Simulation summary

Formula & Space group & System & Theory & Result \\
\hline
BiF$_{6}$Li & R$\bar{3}$, #148 & - & HSE06@PBE & calculated energy gap 5.06 eV \\
ordered Ga$_{0.8}$Al$_{0.2}$P$_{0.2}$As$_{0.8}$ & Cm, #8 & biaxial ε$_{∥}$ = +0.75%, (001) plane & DFT (PBE) & electron effective mass m* 0.07 m_0 \\
ordered Sn$_{0.75}$Ge$_{0.25}$O & Cm, #8 & - & rVV10 & mean atomic volume 17.9 Å3/atom \\
Li$_{2}$O$_{6}$SbTa & R3, #146 & ε$_{biax}$ = +2.4% in the (11$\bar{2}$0) plane, all other strains zero & SevenNet-0 (machine-learned potential) & strain energy per atom 12.13 meV atom⁻¹; ⟨σ$_{∥}$⟩ (tension positive) 7.108 GPa \\
ε-Ag$_{3}$Sn & - & biaxial ε$_{∥}$ = +2.4%, (010) plane & DFT (PBE) & density of states within about 0.2 eV of the Fermi energy 0.289 states/eV per atom; strain energy per atom 7.685 meV atom⁻¹; ⟨σ$_{∥}$⟩ (tension positive) 2.558 GPa \\
Sb2Se3 & Pnma & +1.5% uniaxial strain along [010], other dimensions held & PBE+D3(BJ) & mean NN distance 2.693 Å; shortest center-to-vertex distance in the Sb coordination polyhedron 2.638 Å; longest Sb–X distance (X = first-shell neighbor) 3.131 Å \\
ordered VW$_{0.5}$Mo$_{0.5}$Si$_{4}$ & Cmm2, #35 & - & PET-OMAD-S (machine-learned potential) & bulk modulus B$_{0}$ 192 GPa \\
Ti$_{3}$Zn & Pmm2, #25 & biaxial ε$_{∥}$ = +1.5%, (001) plane & DFT (PBEsol) & longest Zn–X distance (X = first-shell neighbor) 2.892 Å; strain component in the direction normal to (001) -1.246 % \\